Computed values

Calculations on a neutral Co vacancy in Mg2RuCoSb2 in C2/c (24-atom cell, from the pure elements) with PBEsol yield a formation energy of 0.15 eV.

With PBEsol, we obtain for neutral manganese on the aluminum site (12-fold site) in Mn2CoAl3 in P4/mmm (24-atom cell, from the pure elements) a formation energy of 1.06 eV.

Calculations on Bi substituting for S (4-fold site) in AgAlS2 in P3m1 (12.5% Bi) with HSE06 yield a computed widest gap near the Fermi level of 0.323 eV and a computed gap between filled and empty levels of 0.000 eV. Measurements on undoped AgAlS2 (chalcopyrite, I-42d) find a band gap of 3.13 eV.

Calculations on ScPO4 in Cmcm with PBEsol yield a shear modulus (Hill average) of 61.24 GPa, a Young's modulus (Hill average) of 151.9 GPa, a Poisson's ratio (Hill average) of 0.240, a longitudinal speed of sound in a polycrystal of 7.376 km/s, a transverse speed of sound in a polycrystal of 4.315 km/s and an elastic Debye temperature of 626.2 K.

With HSE06, we obtain for a silicon substitutional on germanium in CrCoGe in P63/mmc (1 in 12) a substitution energy of -0.41 eV.

With PET-OMat-S+D3(BJ) (machine-learned potential), we obtain for Bi5SbSe2Te7 in Cm a shear modulus (Hill average) of 18.48 GPa, a Young's modulus (Hill average) of 48.00 GPa and a Poisson's ratio (Hill average) of 0.299.

Calculations on GdScSb in P4/nmm with MACE-MPA-0 (machine-learned potential) yield a volume of 26.1 Å³/atom.

With optB88-vdW, we obtain for Pd6Ag5Bi in Cmmm a density of states within about 0.4 eV of the Fermi level of 0.335 states/eV per atom.

Calculations on CaZrO3 in Cmcm with SevenNet-l3i5 (machine-learned potential) yield a lowest optical phonon at the zone centre (negative if imaginary) of 62.18 cm⁻¹.

Calculations on AuCuGa2O4 in P-6m2 with LDA+U yield a computed gap between filled and empty levels of 0.174 eV.

With r2SCAN, we obtain for a (101) slab of Ru2CoAl2 in I4/mmm (9.0 Å film) (remark: doubtful) a net magnetic moment of 0.70 μB/atom.

With PBEsol+DMFT, we obtain for CrCu7 in Fm-3m a largest lasting moment of a d shell in the paramagnet of 4.022 μB and a largest instantaneous moment of a d shell of 4.148 μB.

With r2SCAN, we obtain for Ni6AgS8 in R-3 a lattice constant a of 9.052 Å and a lattice constant c of 10.20 Å.

With r2SCAN, we obtain for the (101) surface of Rb2PoCl6 in I4/m (17.9 Å film) a computed smallest direct gap of 3.707 eV.

Calculations on Ca3SiO4Br2 in P-1 with r2SCAN yield a mean electron effective mass of 0.40 m_e.

Calculations on a selenium substitutional on oxygen in ZnAl2O4 spinel in Fd-3m (1 in 16) with MACE-MPA-0 (machine-learned potential) yield a substitution energy of 6.18 eV.